Computed values

crystal	case	theory	remark	result
Cl interstitial in amorphous InGaZnO₄	at a site where it rests at charge -1 as a chloride ion, with Cl bonded to In at 2.47 Å, In at 2.68 Å, Zn at 2.70 Å, In at 2.82 Å, Fermi level at the conduction band minimum, against ½Cl2	HSE06	a learned potential made the glass; not checked against measurements; one site in one model	E_f (q = -1) -0.55 eV
adsorbed SiH₂Cl on the Si-terminated (011) surface of MnP-type RhSi (axis convention b < a < c)	-	RPBE//rev-vdW-DF2	the same calculation in rev-vdW-DF2 missed its lab check; some starts fell apart, so it may be short-lived	E_f [SiH₄(g)/HCl(g)/H₂(g) reference] -1.35 eV
CHCCHC adsorbed on the Ir(111) surface precovered with 5.8 × 10^14 O atoms/cm²	slab area 1.03 × 10⁻¹⁴ cm² per cell	r2SCAN+rVV10//rev-vdW-DF2	the same calculation in rev-vdW-DF2 missed its lab check on clean surfaces	formation energy relative to CH₄(g) and H₂(g) 5.60 eV; change in adsorbate binding energy from the clean surface (positive = weakened, negative = strengthened) 1.04 eV
atomic Cu adsorbed on Al-terminated θ-CuAl2(001) precovered with 15.7 Al per nm²	slab area 1.46 × 10⁻¹⁴ cm² per cell	r2SCAN+rVV10//rev-vdW-DF2	the same calculation in rev-vdW-DF2 missed its lab check on clean surfaces; the surface itself rearranges; an adsorbed state may be short-lived	ΔE_form vs. Cu(s) -0.29 eV; change in adsorbate binding energy from the clean surface (positive = weakened, negative = strengthened) -0.68 eV
Mo(HBr)(NH)Br adsorbed on Mo/N-terminated β-Mo2N(001)	-	rev-vdW-DF2	this method missed its lab check; the program warned about an electronic state	energy of formation from Mo(s), HBr(g), NH₃(g) and H₂(g) -2.18 eV
CH₃CHCHC adsorbate on the Al/Ni-terminated NiAl(110) facet	-	rev-vdW-DF2	this method missed its lab check	formation energy relative to CH₄(g) and H₂(g) 4.32 eV
Ta(NH2)Cp(CO)3 adsorbed on N-terminated ε-TaN(10-11)	-	rev-vdW-DF2	this method missed its lab check	formation energy with Ta(s), CH₄(g), H₂O(g), NH₃(g) and H₂(g) as reference species 5.79 eV
interstitial N₂ in an amorphous In–Ga–Zn oxide with atomic ratio In:Ga:Zn = 2:1:3	located by a void, where at net charge 0 it sits as N₂ in molecular form, one N free of metal bonds and the other forming a 2.48 Å Zn–N bond, electron chemical potential at the CBM, referred to gaseous N₂	r²SCAN	a learned potential made the glass; not checked against measurements; without dispersion; one site in one model	E_f (q = 0) 1.15 eV